| Formula | Symmetry | Case | Functional | Strain energy per atom [meV per atom] | Uniaxial stress (tension positive) [GPa] |
|---|---|---|---|---|---|
| orthorhombic Mo3Pt5 | Pmm2 | under uniaxial strain of +2.4% in the [100] direction | PET-OMat-S (machine-learned potential) | 4.906 | 4.244 |